K2ZnS2 (potassium zinc sulfide) in Ibam | DFT (r2SCAN) | lowest optical phonon at the zone centre (negative if imaginary): 89.88 cm⁻¹
intermetallic WRuCo2 in I-4m2 | DFT (PBEsol) | lowest optical phonon at the zone centre (negative if imaginary): 160.8 cm⁻¹
Li2GeSiS4 in Fmm2 | DFT (PBEsol) | lowest optical phonon at the zone centre (negative if imaginary): 52.79 cm⁻¹ | mean electronic relative permittivity: 7.083 | long-wavelength refractive index (mean over directions): 2.661
InAlB2P4 in Pmm2, at 5 GPa | PET-OMat-S (machine-learned potential) | lowest optical phonon at the zone centre (negative if imaginary): 77.55 cm⁻¹
AlB3N4 in P-43m, -3% uniaxial strain along [111] | DFT (r2SCAN) | lowest optical phonon at the zone centre (negative if imaginary): 468.2 cm⁻¹ | mean lattice thermal conductivity at 300 K: 147.2 W/(m K) | lattice thermal conductivity across the c axis at 300 K: 138.1 W/(m K) | lattice thermal conductivity along the c axis at 300 K: 165.4 W/(m K) | mean lattice thermal conductivity at 300 K with a single isotope of each element: 155.8 W/(m K)
LiCa4B3N6 in Im-3m | DFT (PBEsol) (remark: doubtful: two programs disagree under PBEsol) | lowest optical phonon at the zone centre (negative if imaginary): 138.8 cm⁻¹
CuCd2GaSe4 (copper cadmium gallium selenide) in I-4, -1.2% biaxial strain in the (110) plane | DFT (r2SCAN) | lowest optical phonon at the zone centre (negative if imaginary): 46.76 cm⁻¹
Ti4Ni4In2BiSb in I-4 | hybrid DFT (HSE06) | lowest optical phonon at the zone centre (negative if imaginary): 91.67 cm⁻¹